| formula | space group | method | remark | energy of mixing from YTaO4 and LuTaO4 in the P2/c structure [meV/atom] |
|---|---|---|---|---|
| YLuTa2O8 | P2 | PBEsol | doubtful: it includes the strain energy of another functional's geometry | 0.202 |